DFT results

crystal	theory	remark	result
Al$_{0.0625}$Ga$_{0.9375}$As–In$_{0.375}$Al$_{0.625}$As$_{0.5}$P$_{0.5}$ heterointerface on a (001) GaAs substrate	HSE06 with spin–orbit coupling	-	conduction band step from the first layer to the second layer 0.174 eV; valence band step from the second layer to the first layer 0.454 eV; calculated band gap of the first layer 1.373 eV; calculated band gap of the second layer 2.001 eV
AlAs$_{0.8125}$P$_{0.1875}$–Zn$_{0.125}$Mg$_{0.875}$S heterointerface on a (110) ZnS$_{0.125}$Se$_{0.875}$ substrate	HSE06 with spin–orbit coupling	this method failed a lab check: barrier for electrons	conduction band step from the first layer to the second layer 0.238 eV
AlSb–Al$_{0.5}$Ga$_{0.5}$As$_{0.125}$Sb$_{0.875}$ heterointerface on a (001) GaSb substrate	HSE06 with spin–orbit coupling	-	conduction band step from the first layer to the second layer -0.146 eV; valence band step from the second layer to the first layer -0.172 eV; calculated band gap of the first layer 1.456 eV; calculated band gap of the second layer 1.138 eV
In$_{0.25}$Al$_{0.625}$Ga$_{0.125}$As–In$_{0.5625}$Ga$_{0.4375}$As heterointerface on a (001) InP substrate	HSE06 with spin–orbit coupling	-	conduction band step from the first layer to the second layer -0.712 eV; valence band step from the second layer to the first layer -0.264 eV; calculated band gap of the first layer 1.577 eV; calculated band gap of the second layer 0.601 eV
In$_{0.5}$Al$_{0.5}$P–GaAs$_{0.9375}$P$_{0.0625}$ heterointerface on a (001) GaAs substrate	HSE06 with spin–orbit coupling	-	conduction band step from the first layer to the second layer -0.105 eV; valence band step from the second layer to the first layer -0.740 eV; calculated band gap of the first layer 2.199 eV; calculated band gap of the second layer 1.354 eV
CdS$_{0.625}$Se$_{0.375}$–Hg$_{0.4375}$Zn$_{0.5625}$Se heterointerface on a (001) Hg$_{0.4375}$Zn$_{0.5625}$Se substrate	HSE06 with spin–orbit coupling	-	conduction band step from the first layer to the second layer -0.249 eV; valence band step from the second layer to the first layer -0.488 eV; calculated band gap of the first layer 1.732 eV; calculated band gap of the second layer 0.996 eV
AlAs$_{0.6875}$Sb$_{0.3125}$–In$_{0.375}$Ga$_{0.625}$As heterointerface on a (001) InP substrate	HSE06 with spin–orbit coupling	-	conduction band step from the first layer to the second layer -0.752 eV; valence band step from the second layer to the first layer -0.169 eV; calculated band gap of the first layer 1.523 eV; calculated band gap of the second layer 0.602 eV
Al$_{0.875}$Ga$_{0.125}$Sb–In$_{0.6875}$Ga$_{0.3125}$As$_{0.4375}$Sb$_{0.5625}$ heterointerface on a (001) GaSb substrate	HSE06 with spin–orbit coupling	-	conduction band step from the first layer to the second layer -1.057 eV; valence band step from the second layer to the first layer -0.204 eV; calculated band gap of the first layer 1.394 eV; calculated band gap of the second layer 0.133 eV
LaAl$_{0.75}$Lu$_{0.25}$O$_{3}$–KTa$_{0.75}$Nb$_{0.25}$O$_{3}$ heterointerface on a (001) LaAl$_{0.75}$Lu$_{0.25}$O$_{3}$ substrate	a dielectric-dependent hybrid with spin–orbit coupling	this method failed a lab check: barrier for electrons	conduction band step from the first layer to the second layer -2.794 eV
Al$_{0.9375}$Ga$_{0.0625}$As$_{0.75}$Sb$_{0.25}$–In$_{0.875}$Ga$_{0.125}$As heterointerface on a (001) InP substrate	HSE06 with spin–orbit coupling	-	conduction band step from the first layer to the second layer -0.889 eV; valence band step from the second layer to the first layer -0.247 eV; calculated band gap of the first layer 1.506 eV; calculated band gap of the second layer 0.369 eV
Al$_{0.5625}$Ga$_{0.4375}$N–Al$_{0.1875}$Ga$_{0.8125}$N heterointerface on a (0001) AlN substrate	HSE06 with spin–orbit coupling	-	conduction band step from the first layer to the second layer -0.473 eV; calculated band gap of the first layer 4.539 eV; calculated band gap of the second layer 3.693 eV
Al$_{0.875}$Ga$_{0.125}$As$_{0.875}$P$_{0.125}$–GaAs$_{0.25}$P$_{0.6875}$Sb$_{0.0625}$ heterointerface on a (001) GaAs substrate	HSE06 with spin–orbit coupling	-	conduction band step from the first layer to the second layer 0.103 eV; valence band step from the second layer to the first layer -0.442 eV; calculated band gap of the first layer 1.964 eV; calculated band gap of the second layer 1.625 eV